Q: What does PET-OMAD-S+D3(BJ) (machine-learned potential) give for Sb2Se3 (Pnma) (-1% biaxial strain in the (100) plane)?
A: The energy relative to the unstrained cell is 1.445 meV/atom and the mean in-plane stress, positive in tension is -0.922 GPa.

Q: What does PET-OMat-S+D3(BJ) (machine-learned potential) give for ordered Mg0.5Cd0.5S0.5Se0.5 (R3m) (+2.25% uniaxial strain parallel to [11-20])?
A: The volume is 25.6 Å³/atom.